1. rhombohedral Al4C3 (space group R-3m), shear strain of +1.2% between the [1-100] and [11-20] directions: mBJ directionally averaged hole effective mass (harmonic mean) 0.798 m_e
2. SiCl3At (space group Pmn21), same cell size and shape as SiBr3At: rev-vdW-DF2 (remark: doubtful) directionally averaged hole effective mass (harmonic mean) 4.419 m_e
3. Pb2HfTiO6 (space group Fm-3m): DFT-PBEsol directionally averaged hole effective mass (harmonic mean) 0.437 m_e, Hill-averaged shear modulus G_H 76.03 GPa, Young's modulus (Voigt–Reuss–Hill average) 200.7 GPa, C11 333.1 GPa, C12 112.0 GPa
4. coesite (SiO2): DFT-PBEsol directionally averaged hole effective mass (harmonic mean) 3.560 m_e
5. GeC (space group R3m): DFT-PBEsol directionally averaged hole effective mass (harmonic mean) 0.453 m_e
6. ScPbIO6 (space group P312): DFT (r2SCAN) directionally averaged hole effective mass (harmonic mean) 0.684 m_e, Hill-averaged shear modulus G_H 38.92 GPa, Young's modulus (Voigt–Reuss–Hill average) 102.8 GPa, C11 197.0 GPa, C12 110.5 GPa
7. Ti2SiGeO8 (space group I-4m2): hybrid DFT (HSE06) (remark: doubtful) directionally averaged hole effective mass (harmonic mean) 1.903 m_e
8. Al6Si5 (space group R-3c), pressurized to 15 GPa: SCAN directionally averaged hole effective mass (harmonic mean) 0.368 m_e
9. Pb4S2SeTe (space group R-3m), R-3m-type order, 20% pairs of dissimilar atoms: DFT (r2SCAN) directionally averaged hole effective mass (harmonic mean) 0.166 m_e, energy difference ΔE with respect to the R-3m arrangement having 40% dissimilar-atom pairs 0.299 meV per atom
10. C3F5AuClN (space group P21/m): r²SCAN+D4 (remark: doubtful) directionally averaged hole effective mass (harmonic mean) 4.950 m_e
11. CsRbO2 (space group C2), C2-type order, 62% pairs of dissimilar atoms: DFT (r2SCAN) directionally averaged hole effective mass (harmonic mean) 4.942 m_e, total-energy difference E − E(ordered C2/c) 1.149 meV per atom
12. RbMgCrCl6 (space group P312): hybrid DFT (HSE06) (remark: doubtful: two programs disagree under PBEsol) directionally averaged hole effective mass (harmonic mean) 4.015 m_e
13. CCl3F3Si (space group C2/m), pressurized to 2 GPa: r²SCAN+D3(BJ) directionally averaged hole effective mass (harmonic mean) 2.108 m_e
14. C10H6B2F4N4 (space group C2/m): HSE06+D3 (remark: doubtful) directionally averaged hole effective mass (harmonic mean) 2.186 m_e
15. BNH2 (space group P43212), pressurized to 1.5 GPa: r²SCAN+D4 directionally averaged hole effective mass (harmonic mean) 5.939 m_e
16. C20H8O2 (space group P21/c): r²SCAN+D3(BJ) (remark: doubtful) directionally averaged hole effective mass (harmonic mean) 2.701 m_e
17. C5H5FIN (space group P21/m): rVV10 (remark: doubtful) directionally averaged hole effective mass (harmonic mean) 2.140 m_e
18. RbI (space group R3m): DFT (r2SCAN) (remark: doubtful) directionally averaged hole effective mass (harmonic mean) 1.411 m_e
19. CsBrF6 (space group R-3m), uniaxially strained by -3% along [0001]: DFT (r2SCAN) (remark: doubtful) directionally averaged hole effective mass (harmonic mean) 5.984 m_e
20. WO3 (space group P4/nmm), +6.75% shear strain between [100] and [001]: DFT-PBEsol (remark: doubtful) directionally averaged hole effective mass (harmonic mean) 1.649 m_e
21. InAl5PAs5 (space group P3m1): DFT (r2SCAN) directionally averaged hole effective mass (harmonic mean) 0.314 m_e
22. Ga5PAs3Sb (space group Imm2): MS-PBEl directionally averaged hole effective mass (harmonic mean) 0.085 m_e
23. Hf3SnO8 (space group P-4m2): DFT-PBEsol (remark: doubtful) directionally averaged hole effective mass (harmonic mean) 1.673 m_e
24. Hf2TeSe6 (space group P-31m): DFT (LDA) directionally averaged hole effective mass (harmonic mean) 0.479 m_e